Calculated properties

Task: estimate the AMSET in r2SCAN with spin-orbit coupling result for MgCdSn$_{2}$As$_{4}$ (I$\bar{4}$) (temperature: 300, carriers: holes, doping: 19).
Answer: hole mobility at room temperature (AMSET) 163 cm² V⁻¹ s⁻¹, p-type Seebeck coefficient S (10¹⁹ cm⁻³, 300 K, AMSET) 276 μV K⁻¹ and peak thermoelectric power factor (PF) for holes calculated with AMSET at room temperature 24.7 μW/(cm K²)